HSE06 on r2SCAN geometries run on a-InGaZnO4, O atom (bonded to 1 Ga and 2 Zn; 2.77 Å from the defect) at an O vacancy holding one H (charge +1; as H on metal; the missing O was bonded to 1 Ga and 2 Zn; nearest metals Zn at 1.8 Å, Zn at 2.6 Å, Ga at 3.5 Å, Zn at 3.6 Å and Zn at 3.6 Å) (remark: such values missed their lab check; a learned potential made the glass; includes a lasting rearrangement of the glass) finished: ¹⁷O quadrupolar coupling constant C_Q = 4.29 MHz
HSE06 on r2SCAN geometries run on amorphous In-Ga-Zn-O (In:Ga:Zn = 4:2:3), O atom (bonded to 1 In and 3 Zn; 3.94 Å from the defect) at an O vacancy (charge +2; the missing O was bonded to 1 In, 1 Ga and 1 Zn; nearest metals Zn at 2.1 Å, Ga at 2.4 Å, In at 2.5 Å, In at 3.0 Å and Zn at 3.0 Å) (remark: such values missed their lab check; a learned potential made the glass) finished: ¹⁷O quadrupolar coupling constant C_Q = -2.78 MHz